Simulation summary

Formula & Space group & Method & Remark & net magnetization [Bohr magnetons per atom] \\
\hline
Hf7ZrO16 & P-1 & DFT-r2SCAN & - & 0.0 \\
O26 Se1 Zn27 & No. 216 & DFT-HSE06 & - & 0.0 \\
B2 O4 Pd1 & No. 122 & DFT-r2SCAN & - & 0.0 \\
Mg15 O48 Os1 Si16 & No. 8 & DFT-r2SCAN & - & 0.0 \\
Ac1 Ga2 Rh2 & No. 129 & DFT-r2SCAN & - & 0.0 \\
YPt2Ge & Pnma & r²SCAN+rVV10 & - & 0.0 \\
Fe3 Pd8 & No. 65 & DFT-r2SCAN & - & 1.2 \\
UFeGa & Amm2 & DFT-r2SCAN & - & 0.3 \\
lanarkite-type lead oxymolybdate & - & DFT-r2SCAN & - & 0.0 \\
chalcopyrite MgSnAs2 & - & DFT-HSE06 & - & 0.0 \\
Be15 Fe1 S16 & No. 217 & DFT-r2SCAN & the magnetic order is undecided & 0.1 \\
Mo1 Nb3 Ta6 & No. 11 & DFT-r2SCAN & - & 0.0 \\
S4 Se2 Zr5 & No. 12 & DFT-r2SCAN & - & 0.0 \\
InWO4 & P-1 & r²SCAN+rVV10 & - & 0.0 \\
Mn2As & P4/nmm & DFT-r2SCAN & the magnetic order is undecided & 0.0 \\
Sc1 Sn1 Ti1 & No. 139 & DFT-r2SCAN & - & 0.6 \\
O4 V1 W1 & No. 60 & DFT-r2SCAN & the magnetic order is undecided & 0.0 \\
Ag2ZnGeSe4 & I-4 & DFT-r2SCAN & - & 0.0 \\
Al1 Fe2 & No. 164 & DFT-r2SCAN & - & 1.6 \\
Ti3ZnN & Pm-3m & DFT-r2SCAN & - & 0.0 \\
Ga1 Ge3 Sr3 & No. 12 & r²SCAN+rVV10 & - & 0.0 \\
Ag3 F12 Zn4 & No. 204 & r²SCAN+rVV10 & the magnetic order is undecided & 0.1 \\
C8 Hf15 N8 Pt1 & No. 1 & DFT-PBEsol & - & 0.0 \\
Rh4 Sc5 Si10 & No. 127 & DFT-r2SCAN & - & 0.0 \\
Ag16 F56 Ga7 Mg8 Sb1 & No. 12 & DFT-r2SCAN & - & 0.0 \\
Bi3 La7 N2 & No. 139 & r²SCAN+rVV10 & - & 0.0 \\
Co1 Fe14 Tc1 & No. 65 & DFT-r2SCAN & - & 2.4 \\
C2 O12 P2 Sn4 & No. 14 & DFT-r2SCAN & - & 0.0 \\
Be1 Cd4 Se5 & No. 82 & DFT-HSE06 & - & 0.0 \\
Cu2GaBSe4 & I-4 & DFT-HSE06 & - & 0.0 \\
Ca1 Gd2 O4 & No. 62 & DFT-r2SCAN & - & 0.0 \\
NiAs-type IrSb & - & r²SCAN+rVV10 & - & 0.0 \\